Calculated properties

Calculations on Ga3GeSe2 in Immm with HSE yield a θD from the mean sound velocity of 309.7 K. With GGA-PBEsol, we obtain for CdTi2C in R3m a θD from the mean sound velocity of 386.9 K. With GFN1-xTB (tight binding), we obtain for NaCu₂Ag₃Cl₆ (sodium copper silver chloride) in C2, No. 5 a θD from the mean sound velocity of 130.8 K. With r²SCAN, we obtain for La₁₀PN in P2/m, No. 10 a θD from the mean sound velocity of 140.0 K. With GGA-PBEsol, we obtain for ScHfIrCu intermetallic in F-43m, No. 216 a θD from the mean sound velocity of 271.9 K. With LDA, we obtain for Ca₄BiSe₂I in I4/mmm, No. 139 a θD from the mean sound velocity of 266.3 K. Calculations on ordered CGe₀.₅Si₃.₅ in Imm2, No. 44 with PET-OMAD-S (machine-learned potential) yield a θD from the mean sound velocity of 611.2 K. With PET-MAD-S 1.6 (machine-learned potential), we obtain for Na₃Ag₂AuF₆ (sodium silver gold fluoride) in C2/m, No. 12 a θD from the mean sound velocity of 158.6 K. With r²SCAN, we obtain for SnGe4Se2Te3 in Cm a θD from the mean sound velocity of 206.4 K. Calculations on Ge₇C in Pmm2, No. 25 with HSE yield a θD from the mean sound velocity of 419.6 K. With GGA-PBEsol, we obtain for Nb₁₀AgAu intermetallic in C2/m, No. 12 a θD from the mean sound velocity of 309.5 K. Calculations on InGa₂Sb₃ (indium gallium antimonide) in Imm2, No. 44 with GGA-PBEsol yield a θD from the mean sound velocity of 229.4 K.